DFT results

InGaZnO$_{4}$ in a low-density amorphous state at 4.75 g/cm³, Ga atom (neighbours O at 1.81, 1.82 and 1.87 Å; nearest metal In at 2.81 Å; 1.85 Å from the defect) with the most spin in its sphere at an O vacancy (charge +1; the missing O was bonded to 2 In and 1 Ga; nearest metals Ga at 1.8 Å, In at 2.1 Å, Zn at 3.3 Å, In at 3.5 Å and In at 3.7 Å) | r2SCAN meta-GGA (remark: not checked against measurements; a learned potential made the glass; this method's Ga and In couplings were 30 to 70% too small in two measured radicals; the isotropic part lacks core polarization; this form is never the stable one in HSE06) | ⁶⁹Ga Fermi-contact hyperfine constant 1013 MHz | ⁶⁹Ga hyperfine tensor principal component with the smallest absolute value 959 MHz | intermediate-magnitude principal value of the ⁶⁹Ga hyperfine tensor 961 MHz | largest-magnitude principal value of the ⁶⁹Ga hyperfine tensor 1121 MHz
amorphous Ga2O3, Ga atom (neighbours O at 1.88, 1.91, 1.97 and 1.98 Å; H at 1.61 Å; nearest metal Ga at 2.83 Å; 1.61 Å from the defect) at an O vacancy holding one H (charge 0; as H on metal; the missing O was bonded to 3 Ga; nearest metals Ga at 1.7 Å, Ga at 1.8 Å, Ga at 2.1 Å, Ga at 3.4 Å and Ga at 3.4 Å) | HSE06 on r²SCAN geometries (remark: not checked against measurements; a learned potential made the glass; this method's Ga and In couplings were 30 to 70% too small in two measured radicals; the isotropic part lacks core polarization; this form is never the stable one in HSE06) | ⁶⁹Ga Fermi-contact hyperfine constant 482 MHz | ⁶⁹Ga hyperfine tensor principal component with the smallest absolute value 462 MHz | intermediate-magnitude principal value of the ⁶⁹Ga hyperfine tensor 463 MHz | largest-magnitude principal value of the ⁶⁹Ga hyperfine tensor 523 MHz